With transition-state theory on rev-vdW-DF2//r2SCAN+rVV10 (no better than guessing on published processes), we obtain for the initial uptake of HfI4 with no inhibitor on clean Cu(111) vs. amorphous TiO2 with 4.1 OH/nm² (10 Pa precursor partial pressure) (remark: this method missed its lab check on sticking probabilities; first steps on ideal surfaces, not a film's selectivity; one patch of a glass that a learned potential made; this approach missed its lab check on selectivity; uptake on Cu(111) may be too high; uptake on TiO2 may be too high) a log10 of the ratio of the uptake rate on Cu(111) to that on TiO2 at 150 °C of 0.0, a log10 of the ratio of the uptake rate on Cu(111) to that on TiO2 at 250 °C of 0.0 and a log10 of the ratio of the uptake rate on Cu(111) to that on TiO2 at 350 °C of -0.9.